Simulation summary

compound & symmetry & method & energy of mixing from Al5NAs3Sb and In5NAs3Sb in the Cm structure [meV/atom] \\
\hline
monoclinic Al$_{3}$In$_{2}$NAs$_{3}$Sb & Cm & PBEsol & 9.489 \\